Calculated properties

1. Al3GaP2As2 [Amm2], -0.8% uniaxial strain along [100]: r2SCAN+D3(BJ) volume 21.3 Å³ per atom
2. MoAl3Cu2 [P4/mmm, tetragonal]: EAM (force field) (remark: doubtful: it relaxed to a cell whose proportions differ from the given one's by over 8%) shear modulus (Hill average) 33.27 GPa, Young's modulus (Hill average) 90.37 GPa, elastic constant C11 170.3 GPa, elastic constant C12 56.20 GPa, elastic constant C13 89.42 GPa, elastic constant C33 146.2 GPa
3. In4C2SSe [I-4, tetragonal]: LDA mean electron effective mass 0.06 electron masses
4. Al3N2Sb [P3m1, trigonal]: rev-vdW-DF2 calculated band gap 0.00 eV
5. Ge3SeTe2 [C2/c, monoclinic]: MS1 (remark: doubtful: it includes the strain energy of another functional's geometry) formation energy -0.07 eV per atom
6. Rb2ZnCl4 [I4/mmm]: LDA (remark: without LO-TO splitting) highest zone-center phonon frequency 249 cm⁻¹
7. ZrPtPdMg [F-43m, cubic]: rSCAN density of states within about 0.2 eV of the Fermi level 0.585 states/eV per atom, mean Fermi velocity 5.802 10⁵ m/s
8. gallium antimonate [P2/c, monoclinic]: HSE06 calculated band gap 3.27 eV